Formula & System & Functional & Remark & Result \\
\hline
alpha-quartz silicon dioxide & oxygen monovacancy complexed with a boron-for-silicon substitution (V_O–B_Si), charge +1, atom: O with 1 B at 1.35 Å and 1 Si at 1.60 Å, 1.4 Å from the defect & r2SCAN ΔSCF & such values missed their lab check & final-state term of the O 1s CLS (referenced to the defect-free bulk) 0.10 eV \\
ZnO(0001) (wurtzite, hydroxylated, 5.6 bridging OH/nm²) & O atom (in C2F3O2; bonded to C, and to Zn of the surface; one of 2 alike) of the adsorbed product of the step OH* + CF3COOH → O2CCF3* + H2O, 0.92 nm⁻² coverage & r2SCAN ΔSCF on r2SCAN+rVV10 geometries & its lab check passed, but had no case like this; the slab has an unscreened polarization field; the product may have lower forms & final-state relaxation term in BE(O 1s) − BE(substrate O 1s) 1.25 eV \\